First-principles data

| formula | space group | case | theory | remark | bulk elastic modulus [GPa] | experiment |
|---|---|---|---|---|---|---|
| V<sub>2</sub>Sr<sub>3</sub>O<sub>8</sub> | #166 | - | PET-MAD-S 1.6 (machine-learned potential) | - | 90 | - |
| Al<sub>2</sub>Ga<sub>6</sub>PAs<sub>7</sub> | #156 | - | GFN1-xTB (tight binding) | - | 55 | - |
| TiZr<sub>2</sub>HfN<sub>4</sub> | #5 | - | SevenNet-l3i5 (machine-learned potential) | - | 260 | - |
| Zn<sub>2</sub>CdMg<sub>3</sub>O<sub>6</sub> | #156 | - | SevenNet-l3i5 (machine-learned potential) | - | 113 | - |
| Cd2AsBr | P3m1 | - | PET-OMAD-S+D3(BJ) (machine-learned potential) | doubtful: the cell is unstable against strain in DFT | 34 | - |
| SiC | #187 | - | vdW-DF-cx | - | 101 | SiC (β (cubic), F-43m): bulk modulus = 224 GPa |
| inverse perovskite Ba3PbO | Pm-3m | - | SevenNet-l3i5 (machine-learned potential) | - | 38 | - |
| SiSn | Imm2 | - | GFN1-xTB (tight binding) | - | 62 | - |
| Mo<sub>5</sub>B<sub>6</sub> | #65 | - | SevenNet-0 (machine-learned potential) | - | 261 | - |
| NbGe | #225 | - | optB86b-vdW | - | 147 | - |
| Cd<sub>3</sub>HgS<sub>3</sub>Se | #156 | - | DFT (PBE) | - | 50 | - |
| Se | #221 | - | PET-MAD-S 1.6 (machine-learned potential) | - | 74 | Se (hexagonal, P3121): bulk modulus = 9.1 GPa (298 K) |
| Ga<sub>2</sub>InP<sub>3</sub> | #156 | in the unit cell of InGa<sub>2</sub>As<sub>3</sub> | PET-OMAD-S (machine-learned potential) | - | 42 | - |
| GaIn<sub>2</sub>BiO<sub>6</sub> | #146 | - | SevenNet-l3i5 (machine-learned potential) | - | 145 | - |
| Mg<sub>2</sub>Cl<sub>3</sub>Br | #156 | - | PBE+D3(BJ) | - | 22 | - |
| Ni<sub>3</sub>GeSi<sub>2</sub> | #6 | - | SevenNet-0 (machine-learned potential) | - | 177 | - |